When Zn₄SSe₂Te (space group Pmm2) is calculated with DFT-LDA, the frequency of the lowest Γ-point optical mode (negative values denote imaginary frequencies) is 47.03 1/cm.

When LuMo5 (space group P4/mmm) (+1% uniaxial strain along [100]) is calculated with HSE, the frequency of the lowest Γ-point optical mode (negative values denote imaginary frequencies) is 56.68 1/cm.

We ran GGA-PBEsol on L12 SnPd₃ (+3% biaxial strain parallel to (110)) and found that its frequency of the lowest Γ-point optical mode (negative values denote imaginary frequencies) is 94.47 1/cm.

When Ca₂SSe (space group R3̄m) (under biaxial strain of +1.5% in the (0001) plane, other dimensions fixed) is calculated with GGA-PBEsol, the frequency of the lowest Γ-point optical mode (negative values denote imaginary frequencies) is 143.0 1/cm, the mean clamped-ion dielectric constant is 5.468, the direction-averaged n(0) is 2.338 and the refractive index difference n_e − n_o is -0.010.

We ran PET-OMat-S (machine-learned potential) on RhAgIr₂Ba₂B₄ (space group C222) and found that its frequency of the lowest Γ-point optical mode (negative values denote imaginary frequencies) is 57.40 1/cm.

We ran MACE-MPA-0 (machine-learned potential) on RhMnCaP₂ (space group I4̄m2) and found that its frequency of the lowest Γ-point optical mode (negative values denote imaginary frequencies) is 143.9 1/cm.

We ran HSE12 on BiLi₂Rb₄Sb (space group Amm2) and found that its frequency of the lowest Γ-point optical mode (negative values denote imaginary frequencies) is 41.95 1/cm.

We ran r2SCAN+D3(BJ) on GaAgSSe (space group R3m) and found that its frequency of the lowest Γ-point optical mode (negative values denote imaginary frequencies) is -26.23 1/cm.